Computed values

Formula & Symmetry & Functional & Principal EFG component V_zz at the Y site [×10²¹ V/m²] & Y-site field-gradient asymmetry parameter & Principal EFG component V_zz at the S site [×10²¹ V/m²] & S-site field-gradient asymmetry parameter & S NQCC (absolute value) [MHz] & max. NQR freq. (S) [MHz] \\
\hline
YSe2S & Cmcm, No. 63 & r2SCAN+rVV10 & 1.36 & 0.00 & -2.81 & 0.03 & 4.72 & 2.36 \\